Relaxed structures from a DFT study of interstitial Zn in BiSbTe3 (P2/m)

They can include metastable forms and reference structures, such as a clean host or a free molecule. Learned potentials proposed many of the starting structures, and made any amorphous part.

A periodic cell (Bi10Sb10Te30Zn), relaxed in r2SCAN+rVV10:
51
Lattice="-7.5259 8.6777 0.0044 5.0161 4.3389 10.3884 2.5098 8.6777 -10.3928" pbc="T T T"
Te -5.021 17.302 -10.294
Sb 1.31 10.843 -8.314
Bi -2.495 13.01 -8.273
Te -3.658 15.32 -6.687
Te 0.157 8.647 -6.62
Te 3.762 10.801 -6.56
Te 0.105 12.961 -6.613
Te -4.601 13.922 -3.755
Te -1.213 10.83 -3.672
Te -1.024 15.216 -3.655
Te -1.219 19.484 -3.66
Te -1.13 6.458 -3.64
Te 2.423 12.984 -3.568
Te 2.393 8.79 -3.515
Sb -6.347 10.608 -2.569
Bi -2.445 17.291 -1.965
Bi -2.492 8.636 -1.949
Sb 1.229 10.875 -1.882
Bi 4.976 12.907 -1.856
Bi -2.404 13.044 -1.91
Sb 1.231 6.557 -1.818
Sb 1.296 15.167 -1.84
Te -3.722 10.892 -0.027
Te 0.05 4.296 0.077
Te -3.746 6.438 0.055
Te -0.03 8.679 0.134
Te 3.817 15.147 0.125
Te -3.722 15.175 0.141
Te 0.001 17.29 0.109
Te 3.734 10.763 0.177
Te 0.047 13.045 0.161
Sb -1.232 6.414 2
Bi -4.926 8.771 2.008
Sb -1.303 10.818 2.029
Sb 6.415 10.981 1.999
Sb -1.252 15.156 2.048
Bi 2.504 4.314 2.106
Bi 2.547 12.879 2.095
Bi 2.422 8.581 2.164
Te -2.414 8.655 3.738
Te 1.135 6.414 3.843
Te 5.132 8.612 3.783
Te 1.226 10.782 3.832
Te -2.432 12.96 3.756
Te 1.199 15.2 3.907
Zn -0.757 16.169 5.596
Te 3.582 6.312 6.64
Te -0.067 12.695 6.66
Te -0.041 8.638 6.808
Bi 2.56 8.604 8.485
Sb -1.278 10.714 8.489

A periodic cell (Bi10Sb10Te30Zn, charge +2), relaxed in HSE06:
51
Lattice="-7.5259 8.6777 0.0044 5.0161 4.3389 10.3884 2.5098 8.6777 -10.3928" pbc="T T T"
Bi -2.391 12.887 -8.511
Sb 1.256 10.852 -8.446
Te 0.019 8.687 -6.803
Te 0.112 12.976 -6.755
Te 3.715 10.856 -6.717
Te -3.789 15.187 -6.685
Zn 2.506 8.666 -5.837
Te -1.219 6.486 -3.729
Te -1.207 10.874 -3.692
Te -5.181 13.006 -3.68
Te -1.208 15.186 -3.743
Te 2.375 13.042 -3.647
Te 2.411 8.681 -3.276
Bi 5.053 12.944 -2.092
Bi -2.609 13.011 -2.081
Sb 1.226 15.185 -2.055
Bi -2.493 8.661 -2.034
Sb -6.317 10.783 -2.016
Bi -2.335 17.39 -2.001
Sb 1.114 6.353 -1.89
Sb 1.121 10.988 -1.847
Te -0.039 4.3 0.01
Te -3.772 6.495 -0.026
Te 3.731 6.537 0.013
Te -0.025 8.683 0.003
Te -3.779 10.853 -0.015
Te 3.774 10.858 0.024
Te 7.498 12.991 -0.028
Te -0.088 13.078 0.006
Te 3.758 15.166 0.018
Te 0.012 17.368 0.051
Bi 2.595 4.487 1.874
Bi -4.998 8.663 1.933
Sb 6.246 10.822 1.898
Bi 2.282 12.993 1.911
Sb -1.215 6.524 2.026
Bi 2.449 8.727 2.039
Sb -1.303 10.846 2.014
Sb -1.273 15.276 2.1
Te 1.21 6.513 3.717
Te -2.445 8.663 3.652
Te 5.066 8.708 3.69
Te 1.141 10.865 3.735
Te -2.447 13.021 3.672
Te 1.195 15.2 3.708
Te 3.799 6.482 6.621
Te -3.693 10.837 6.622
Te -0.109 8.693 6.697
Te -0.102 13.014 6.713
Bi 2.499 8.628 8.307
Sb -1.217 10.848 8.418

A periodic cell (Bi10Sb10Te30Zn, charge +1, net moment 1 μB), relaxed in HSE06:
51
Lattice="-7.5259 8.6777 0.0044 5.0161 4.3389 10.3884 2.5098 8.6777 -10.3928" pbc="T T T"
Sb 1.222 10.819 -8.472
Bi -2.466 13.046 -8.326
Te 0.076 8.674 -6.751
Te 3.742 10.761 -6.705
Te 0.121 12.979 -6.747
Te -3.826 15.251 -6.708
Zn -2.466 17.353 -5.218
Te -1.182 6.496 -3.749
Te -1.208 10.868 -3.741
Te -5.12 13.012 -3.66
Te 2.393 13.051 -3.656
Te -1.224 15.265 -3.694
Te -1.185 19.463 -3.688
Te 2.477 8.691 -3.603
Bi -2.456 8.669 -2.054
Bi -2.531 13.014 -2.056
Bi 4.974 12.989 -2.072
Sb 1.239 6.463 -1.98
Sb -6.29 10.808 -1.999
Sb 1.213 10.87 -1.975
Sb 1.296 15.214 -1.931
Bi -2.497 17.362 -1.79
Te 0.02 4.342 -0.011
Te -3.719 6.477 -0.037
Te 3.754 6.489 0.031
Te 0.002 8.677 -0.007
Te -3.749 10.866 -0.043
Te 3.724 10.874 0.024
Te -0.015 13.013 0.003
Te 7.487 13.014 -0.043
Te 3.766 15.186 -0.008
Te 0.043 17.357 0.024
Bi -5.027 8.669 1.774
Bi 2.534 4.336 2.048
Sb -1.208 6.47 1.954
Bi 2.46 8.683 2.044
Sb -1.231 10.903 1.964
Sb 6.217 10.872 1.957
Sb -1.231 15.223 1.986
Bi 2.452 13.057 2.072
Te -2.471 8.663 3.585
Te 5.103 8.685 3.639
Te 1.211 6.483 3.727
Te 1.186 10.858 3.737
Te -2.399 13.022 3.653
Te 1.205 15.231 3.743
Te 3.815 6.462 6.635
Te -0.07 8.68 6.74
Te -0.084 13.008 6.738
Bi 2.572 8.637 8.305
Sb -1.199 10.819 8.419

A periodic cell (Bi10Sb10Te30Zn), relaxed in HSE06:
51
Lattice="-7.5259 8.6777 0.0044 5.0161 4.3389 10.3884 2.5098 8.6777 -10.3928" pbc="T T T"
Sb 1.273 10.88 -8.31
Bi -2.503 13.018 -8.31
Te 0.101 8.66 -6.646
Te 3.725 10.849 -6.595
Te 0.09 12.998 -6.647
Te -3.766 15.249 -6.642
Te -1.234 10.831 -3.65
Te -4.863 13.555 -3.746
Te -1.144 6.479 -3.615
Te 2.385 12.983 -3.567
Te -1.129 15.198 -3.643
Te -1.22 19.51 -3.641
Te 2.39 8.746 -3.537
Bi -2.498 8.627 -1.975
Bi -2.5 13.05 -1.958
Sb 1.29 6.563 -1.87
Sb 1.21 10.853 -1.886
Bi 4.989 12.976 -1.94
Sb 1.234 15.159 -1.888
Bi -2.478 17.335 -1.943
Zn -6.263 10.858 -1.009
Te 0.009 0.025 0.038
Te -3.757 10.862 0.018
Te 0.005 4.301 0.052
Te -3.803 6.484 0.064
Te -0.038 8.695 0.115
Te 3.746 10.825 0.077
Te -0.018 13.021 0.143
Te -3.74 15.171 0.086
Te 3.786 15.179 0.096
Te -0.023 17.291 0.103
Bi 2.506 8.669 2.049
Bi 2.516 4.351 2.102
Sb -1.262 6.567 2.103
Bi -5.017 8.714 2.063
Sb -1.196 10.872 2.112
Sb 6.28 10.871 2.13
Bi 2.509 13.026 2.068
Sb -1.215 15.203 2.071
Te -2.431 8.657 3.745
Te 5.121 8.683 3.746
Te 1.142 6.495 3.761
Te 1.257 10.804 3.758
Te -2.445 12.984 3.758
Te 1.211 15.174 3.807
Te 3.402 6.471 6.572
Te 0.042 12.557 6.619
Te -0.12 8.647 6.847
Sb -1.231 15.208 6.761
Bi 2.504 8.667 8.472
Sb -1.27 10.785 8.506

A periodic cell (Bi10Sb10Te30Zn, charge +2), relaxed in DD-RSH-CAM:
51
Lattice="-7.5259 8.6777 0.0044 5.0161 4.3389 10.3884 2.5098 8.6777 -10.3928" pbc="T T T"
Bi -2.393 12.889 -8.496
Sb 1.256 10.845 -8.444
Te -0.009 8.678 -6.799
Te 0.109 12.972 -6.742
Te -3.767 15.159 -6.667
Zn 2.507 8.666 -5.846
Te -1.229 6.486 -3.752
Te -1.222 15.185 -3.767
Te -1.219 10.877 -3.714
Te -5.178 13.014 -3.695
Te 2.379 13.039 -3.662
Te 2.415 8.687 -3.255
Bi -2.495 8.663 -2.05
Bi 5.05 12.949 -2.105
Bi -2.604 13.015 -2.094
Sb 1.222 15.186 -2.06
Sb -6.32 10.788 -2.026
Bi -2.333 17.387 -2.004
Sb 1.111 6.355 -1.893
Sb 1.116 10.993 -1.847
Te -0.045 4.294 0.014
Te -3.766 6.493 -0.024
Te 3.738 6.542 0.008
Te -0.027 8.682 0.004
Te -3.78 10.854 -0.016
Te 3.77 10.857 0.026
Te 7.5 12.991 -0.029
Te -0.102 13.087 0.006
Te 3.761 15.162 0.013
Te 0.022 17.362 0.052
Bi 2.595 4.488 1.885
Bi -4.994 8.664 1.942
Sb 6.25 10.819 1.907
Bi 2.282 12.998 1.921
Sb -1.214 6.521 2.033
Sb -1.297 10.845 2.018
Bi 2.45 8.722 2.052
Sb -1.274 15.272 2.104
Te 1.229 2.202 3.692
Te 1.221 6.508 3.742
Te -2.448 8.659 3.668
Te 5.063 8.709 3.712
Te -2.449 13.015 3.692
Te 1.205 15.205 3.735
Te 1.152 10.869 3.76
Te 3.789 6.486 6.592
Te -3.697 10.836 6.598
Te -0.107 8.696 6.679
Te -0.1 13.018 6.692
Bi 2.495 8.627 8.292
Sb -1.224 10.849 8.406

A periodic cell (Bi10Sb10Te30Zn, charge +1, net moment 1 μB), relaxed in DD-RSH-CAM:
51
Lattice="-7.5259 8.6777 0.0044 5.0161 4.3389 10.3884 2.5098 8.6777 -10.3928" pbc="T T T"
Sb 1.22 10.815 -8.472
Bi -2.461 13.038 -8.323
Te 0.079 8.671 -6.726
Te 3.737 10.777 -6.686
Te 0.125 12.975 -6.724
Te -3.831 15.237 -6.693
Zn -2.467 17.352 -5.217
Te -1.187 6.497 -3.783
Te -1.214 10.869 -3.774
Te -5.123 13.015 -3.686
Te 2.388 13.056 -3.68
Te -1.22 15.247 -3.712
Te 2.462 8.693 -3.615
Bi -2.459 8.669 -2.065
Bi -2.536 13.008 -2.059
Bi 4.969 12.997 -2.075
Sb 1.234 6.461 -1.979
Sb -6.291 10.812 -2.002
Sb 1.209 10.879 -1.974
Sb 1.298 15.218 -1.93
Bi -2.499 17.362 -1.794
Te 0.018 4.336 -0.013
Te -3.714 6.475 -0.035
Te 3.753 6.489 0.03
Te 0.001 8.677 -0.006
Te -3.749 10.866 -0.043
Te 3.719 10.875 0.022
Te -0.013 13.019 0.004
Te 7.484 13.013 -0.044
Te 3.766 15.187 -0.007
Te 0.047 17.358 0.027
Bi -5.025 8.669 1.778
Sb -1.203 6.462 1.952
Sb -1.227 10.905 1.963
Sb 6.21 10.868 1.953
Sb -1.23 15.22 1.989
Bi 2.538 4.343 2.051
Bi 2.463 8.683 2.054
Bi 2.453 13.056 2.083
Te -2.455 8.66 3.596
Te 5.107 8.682 3.664
Te -2.396 13.02 3.678
Te 1.217 6.483 3.76
Te 1.191 10.856 3.771
Te 1.21 15.231 3.776
Te 3.809 6.462 6.602
Te -0.073 8.682 6.716
Te -3.69 10.799 6.689
Te -0.087 13.011 6.713
Bi 2.57 8.638 8.294
Sb -1.192 10.822 8.423

A periodic cell (Bi10Sb10Te30Zn), relaxed in DD-RSH-CAM:
51
Lattice="-7.5259 8.6777 0.0044 5.0161 4.3389 10.3884 2.5098 8.6777 -10.3928" pbc="T T T"
Te 2.506 8.684 -10.34
Sb 1.272 10.877 -8.303
Bi -2.502 13.017 -8.298
Te 0.106 8.659 -6.621
Te 3.728 10.847 -6.564
Te 0.093 12.997 -6.619
Te -3.757 15.25 -6.614
Te -4.865 13.562 -3.771
Te -1.241 10.83 -3.679
Te -1.129 15.2 -3.676
Te -1.226 19.513 -3.669
Te -1.143 6.48 -3.643
Te 2.385 8.747 -3.559
Te 2.381 12.985 -3.591
Bi -2.5 8.629 -1.987
Bi -2.498 13.05 -1.971
Bi 4.984 12.976 -1.95
Bi -2.482 17.333 -1.96
Sb 1.284 6.564 -1.867
Sb 1.209 10.855 -1.889
Sb 1.233 15.16 -1.893
Zn -6.261 10.857 -1.016
Te -3.731 10.861 0.027
Te -0.005 4.322 0.065
Te -3.802 6.485 0.062
Te -0.038 8.695 0.11
Te 3.749 10.825 0.074
Te -0.017 13.021 0.136
Te -3.741 15.169 0.08
Te 3.787 15.18 0.091
Te -0.023 17.294 0.098
Bi 2.514 4.35 2.111
Sb -1.268 6.567 2.109
Bi -5.01 8.717 2.076
Bi 2.509 8.663 2.063
Sb -1.191 10.866 2.12
Sb 6.279 10.862 2.136
Bi 2.515 13.024 2.079
Sb -1.217 15.196 2.077
Te 1.137 6.493 3.788
Te -2.428 8.664 3.778
Te 5.121 8.669 3.775
Te 1.271 10.804 3.796
Te -2.442 12.979 3.778
Te 1.215 15.171 3.835
Te 3.397 6.472 6.549
Te 0.038 12.557 6.588
Sb -1.227 15.218 6.72
Te -0.124 8.655 6.825
Bi 2.502 8.671 8.46
Sb -1.277 10.79 8.505
